Relaxed structures from a DFT study of Ta(NtBu)(NEt2)3 adsorbed on bare Al(111)

They can include metastable forms and reference structures, such as a clean host or a free molecule. Learned potentials proposed many of the starting structures, and made any amorphous part.

The free adsorbate (C16H39N4Ta), relaxed in vdW-DF2:
60
C16H39N4Ta
Ta -0.188 0.039 0.046
C 2.847 2.328 1.403
C 2.845 0.851 0.924
C 3.811 0.69 -0.282
C 3.31 -0.073 2.084
N 1.5 0.478 0.519
H 2.527 2.99 0.595
H 3.847 2.633 1.725
H 2.158 2.453 2.242
H 4.831 0.971 -0.003
H 3.491 1.322 -1.113
H 3.821 -0.348 -0.624
H 3.295 -1.117 1.766
H 2.646 0.034 2.945
H 4.327 0.18 2.398
C 0.628 3.205 -2.073
C -0.524 2.969 -1.073
N -1.019 1.571 -1.02
C -2.242 1.312 -1.809
C -2.075 1.395 -3.342
H 0.324 2.994 -3.099
H 1.472 2.557 -1.828
H 0.966 4.245 -2.022
H -1.365 3.634 -1.315
H -0.179 3.255 -0.075
H -3.035 2.009 -1.495
H -2.61 0.308 -1.56
H -1.275 0.73 -3.676
H -1.835 2.41 -3.662
H -3.004 1.1 -3.838
C -1.821 -2.632 -2.657
C -1.322 -2.519 -1.2
N -0.1 -1.693 -1.036
C 1.143 -2.364 -1.492
C 1.721 -3.355 -0.46
H -2.729 -3.24 -2.699
H -1.076 -3.102 -3.3
H -2.046 -1.645 -3.067
H -1.157 -3.527 -0.792
H -2.123 -2.085 -0.589
H 0.958 -2.89 -2.437
H 1.886 -1.594 -1.705
H 1.006 -4.144 -0.215
H 2.625 -3.832 -0.851
H 1.978 -2.829 0.463
C -0.628 -2.023 3.408
C -0.736 -0.513 3.109
N -1.268 -0.232 1.754
C -2.749 -0.159 1.699
C -3.313 1.212 2.128
H -0.261 -2.19 4.425
H 0.062 -2.499 2.707
H -1.6 -2.516 3.315
H 0.252 -0.058 3.194
H -1.372 -0.035 3.866
H -3.087 -0.368 0.676
H -3.183 -0.954 2.321
H -4.406 1.21 2.084
H -3.016 1.459 3.15
H -2.937 1.995 1.466
